1. trigonal V$_{14}$Mo$_{31}$N$_{48}$ in P-31m: r2SCAN magnetic moment 0.00 μB per atom
2. trigonal Au$_2$SbI in P-3m1: r2SCAN+rVV10 magnetic moment 0.00 μB per atom
3. cubic Ho$_3$Ta$_5$Os$_8$ in Pm-3m: r2SCAN (remark: 4f moments left out) magnetic moment 0.00 μB per atom
4. trigonal YIn$_2$N$_3$ in P3m1: r2SCAN (remark: the magnetic order is undecided) magnetic moment 0.01 μB per atom
5. Ga2Se in P-3m1: r2SCAN+rVV10 magnetic moment 0.00 μB per atom
6. tetragonal Ca$_2$Nd$_2$Cu$_3$O$_8$ in I4/mmm: r2SCAN (remark: 4f moments left out) magnetic moment 0.00 μB per atom
7. orthorhombic FeCo$_2$B in Cmcm: r2SCAN magnetic moment 1.41 μB per atom
8. monoclinic Nb$_3$Rh$_2$As$_2$ in C2/m: r2SCAN+rVV10 magnetic moment 0.00 μB per atom
9. tetragonal TiW$_3$Mn$_4$ in P-4m2: r2SCAN magnetic moment 0.00 μB per atom
10. triclinic ordered BaGe$_{0.5}$Si$_{0.5}$P$_2$ in P-1: r2SCAN magnetic moment 0.00 μB per atom
11. tetragonal CuTiSbS$_4$ in I-42d: r2SCAN+rVV10 magnetic moment 0.00 μB per atom
12. monoclinic Ag$_2$TeO$_2$ in P2$_1$/m: r2SCAN+rVV10 magnetic moment 0.00 μB per atom
13. tetragonal LuAl$_3$O$_6$ in P4$_2$/nmc: r2SCAN magnetic moment 0.00 μB per atom
14. orthorhombic Ti$_3$C in Fddd: r2SCAN magnetic moment 0.00 μB per atom
15. tetragonal NiTe in P4/nmm: r2SCAN+rVV10 magnetic moment 0.00 μB per atom
16. Mo4CH2 in Pbam: r2SCAN magnetic moment 0.00 μB per atom
17. trigonal SnOS in P-3: r2SCAN+rVV10 magnetic moment 0.00 μB per atom
18. B$_{2}$CuO$_{4}$ in R$\bar{3}$: r2SCAN+U (remark: the magnetic order is undecided) magnetic moment 0.00 μB per atom
19. mackinawite (FeS) in P4/nmm: BEEF-vdW magnetic moment 0.00 μB per atom
20. rhombohedral CuAu$_2$GeP$_2$ in R-3m: r2SCAN+rVV10 magnetic moment 0.00 μB per atom
21. monoclinic SiTeO$_5$ in C2: r2SCAN+rVV10 magnetic moment 0.00 μB per atom
22. monoclinic LaNi$_2$O$_3$(NO$_2$) in P2$_1$: r2SCAN+U magnetic moment 0.00 μB per atom
23. rhombohedral Ag$_{12}$CuAu$_3$Te$_6$S$_2$ in R32: r2SCAN+rVV10 magnetic moment 0.00 μB per atom
24. hexagonal W$_3$Ni$_3$BP$_2$ in P-62m: r2SCAN magnetic moment 0.00 μB per atom